Computed values

bare Rh(111), surface Rh atom (bonded to 9 Rh, and to Al of the adsorbate; level with the adsorbate-free surface's top heavy atom; one of 2 alike) beside reacted AlMe2(OiPr) (split into C4H10AlO (on Rh) and CH3 (on Rh)), coverage 1.01 per nm² by PBEsol ΔSCF on r2SCAN+rVV10 geometries (remark: its lab check passed, but had no case like this; other products may be lower) => core-level Rh 3d5/2 binding energy (from the Fermi level, calibrated to one measured line) 306.80 eV, core-level Rh 3d5/2 binding-energy shift (relative to the substrate's own line) -0.42 eV